DFT results

Formula & Symmetry & Theory & Remark & Result \\
\hline
Na2AgAs & Cmcm & HSE06+SOC & - & conductivity-to-relaxation-time ratio (undoped, a direction, 600 K) 3.2e-05 ×10¹⁸ per Ω m s; conductivity-to-relaxation-time ratio (undoped, a direction, 900 K) 0.0030 ×10¹⁸ per Ω m s; b-axis electrical conductivity per relaxation time σ/τ of the undoped material at 600 K 1.9e-05 ×10¹⁸ per Ω m s; b-axis electrical conductivity per relaxation time σ/τ of the undoped material at 900 K 0.0026 ×10¹⁸ per Ω m s; undoped conductivity σ along lattice vector c divided by scattering time τ at 600 K 0.00011 ×10¹⁸ per Ω m s; undoped conductivity σ along lattice vector c divided by scattering time τ at 900 K 0.012 ×10¹⁸ per Ω m s \\
monoclinic Ag$_2$ZrTe$_3$ & C2/m, #12 & r²SCAN+SOC & The undoped crystal's own electrons and holes change the coefficient by 10 μV/K or more up to 10¹⁹ per cm³ at 600 K and up to 10²⁰ at 900 K, and the second set's often at heavier doping and lower temperature too. Those values hang on the gap, and on giving electrons and holes the same relaxation time. r2SCAN usually makes a gap too narrow. HSE06 gives these bands a gap of 0.77 eV & undoped electrical conductivity over relaxation time at 300 K 0.00029 ×10¹⁸ per Ω m s; undoped electrical conductivity over relaxation time at 600 K 0.079 ×10¹⁸ per Ω m s; undoped electrical conductivity over relaxation time at 900 K 0.61 ×10¹⁸ per Ω m s \\
rhombohedral K$_3$SbSe$_4$ & R3c, #161 & r²SCAN+SOC & - & conductivity-to-relaxation-time ratio (undoped, a direction, 900 K) 0.00011 ×10¹⁸ per Ω m s; undoped conductivity σ along lattice vector c divided by scattering time τ at 900 K 0.00012 ×10¹⁸ per Ω m s \\
tetragonal Ti$_2$ReB$_2$ & P4/mbm, #127 & HSE06+SOC & - & conductivity-to-relaxation-time ratio (undoped, a direction, 300 K) 220 ×10¹⁸ per Ω m s; conductivity-to-relaxation-time ratio (undoped, a direction, 600 K) 220 ×10¹⁸ per Ω m s; conductivity-to-relaxation-time ratio (undoped, a direction, 900 K) 220 ×10¹⁸ per Ω m s; undoped conductivity σ along lattice vector c divided by scattering time τ at 300 K 620 ×10¹⁸ per Ω m s; undoped conductivity σ along lattice vector c divided by scattering time τ at 600 K 620 ×10¹⁸ per Ω m s; undoped conductivity σ along lattice vector c divided by scattering time τ at 900 K 620 ×10¹⁸ per Ω m s \\
orthorhombic YRhGe$_2$ & Immm, #71 & r²SCAN+SOC & The undoped crystal's own electrons and holes change the coefficient by 10 μV/K or more up to 10²¹ per cm³ at 300 K, up to 10²¹ at 600 K and up to 10²¹ at 900 K, and the second set's often at heavier doping and lower temperature too. Those values, of which some even have their sign reversed, hang on the overlap, and on giving electrons and holes the same relaxation time & conductivity-to-relaxation-time ratio (undoped, a direction, 300 K) 460 ×10¹⁸ per Ω m s; conductivity-to-relaxation-time ratio (undoped, a direction, 600 K) 460 ×10¹⁸ per Ω m s; conductivity-to-relaxation-time ratio (undoped, a direction, 900 K) 460 ×10¹⁸ per Ω m s; b-axis electrical conductivity per relaxation time σ/τ of the undoped material at 300 K 70 ×10¹⁸ per Ω m s; b-axis electrical conductivity per relaxation time σ/τ of the undoped material at 600 K 72 ×10¹⁸ per Ω m s; b-axis electrical conductivity per relaxation time σ/τ of the undoped material at 900 K 77 ×10¹⁸ per Ω m s \\
famatinite-type Cu$_3$AsSe$_4$ & - & r²SCAN+SOC & The undoped crystal's own electrons and holes change the coefficient by 10 μV/K or more up to 10²¹ per cm³ at 300 K, up to 10²¹ at 600 K and up to 10²¹ at 900 K, and the second set's often at heavier doping and lower temperature too. Those values hang on the overlap, and on giving electrons and holes the same relaxation time. r2SCAN can close a real gap. HSE06 gives these bands no gap & conductivity-to-relaxation-time ratio (undoped, a direction, 300 K) 69 ×10¹⁸ per Ω m s; conductivity-to-relaxation-time ratio (undoped, a direction, 600 K) 74 ×10¹⁸ per Ω m s; conductivity-to-relaxation-time ratio (undoped, a direction, 900 K) 81 ×10¹⁸ per Ω m s; undoped conductivity σ along lattice vector c divided by scattering time τ at 300 K 53 ×10¹⁸ per Ω m s; undoped conductivity σ along lattice vector c divided by scattering time τ at 600 K 54 ×10¹⁸ per Ω m s; undoped conductivity σ along lattice vector c divided by scattering time τ at 900 K 57 ×10¹⁸ per Ω m s \\
tetragonal In$_4$GeS$_3$ & I4/mmm, #139 & r²SCAN+SOC & The undoped crystal's own electrons and holes change the coefficient by 10 μV/K or more up to 10²¹ per cm³ at 300 K, up to 10²¹ at 600 K and up to 10²¹ at 900 K, and the second set's often at heavier doping and lower temperature too. Those values, of which some even have their sign reversed, hang on the overlap, and on giving electrons and holes the same relaxation time. r2SCAN can close a real gap. HSE06 gives these bands no gap & undoped electrical conductivity over relaxation time at 300 K 500 ×10¹⁸ per Ω m s; undoped electrical conductivity over relaxation time at 600 K 500 ×10¹⁸ per Ω m s; undoped electrical conductivity over relaxation time at 900 K 490 ×10¹⁸ per Ω m s \\
Cu2SiTe2Se & Cmc21 & HSE06+SOC & - & undoped electrical conductivity over relaxation time at 600 K 0.00090 ×10¹⁸ per Ω m s; undoped electrical conductivity over relaxation time at 900 K 0.035 ×10¹⁸ per Ω m s \\
tetragonal AgGaTe$_2$ & P$\bar{4}$m2, #115 & HSE06+SOC & - & undoped electrical conductivity over relaxation time at 300 K 0.0012 ×10¹⁸ per Ω m s; undoped electrical conductivity over relaxation time at 600 K 0.081 ×10¹⁸ per Ω m s; undoped electrical conductivity over relaxation time at 900 K 0.48 ×10¹⁸ per Ω m s \\
AuInS & P21/c & r²SCAN+SOC & The undoped crystal's own electrons and holes change the coefficient by 10 μV/K or more up to 10¹⁸ per cm³ at 900 K, and the second set's often at heavier doping and lower temperature too. Those values hang on the gap, and on giving electrons and holes the same relaxation time. r2SCAN usually makes a gap too narrow. HSE06 gives these bands a gap of 1.37 eV & undoped electrical conductivity over relaxation time at 600 K 0.00021 ×10¹⁸ per Ω m s; undoped electrical conductivity over relaxation time at 900 K 0.016 ×10¹⁸ per Ω m s \\
tetragonal Ag$_2$CdSiTe$_4$ & I$\bar{4}$2m, #121 & HSE06+SOC & - & undoped electrical conductivity over relaxation time at 600 K 0.00036 ×10¹⁸ per Ω m s; undoped electrical conductivity over relaxation time at 900 K 0.014 ×10¹⁸ per Ω m s \\
Hf2Pt2InSb & I-42d & HSE06+SOC & - & undoped electrical conductivity over relaxation time at 600 K 0.00020 ×10¹⁸ per Ω m s; undoped electrical conductivity over relaxation time at 900 K 0.013 ×10¹⁸ per Ω m s \\